Computed values

Calculations on KNbCl₆ (F4̄3m) ((001) biaxial strain, ε = +0.8%) with PBE+D3(BJ) yield a calculated electronic band gap of 2.05 eV.
With GW (G0W0 from PBE), we obtain for tetragonal perovskite PbTiO₃ a calculated electronic band gap of 3.48 eV.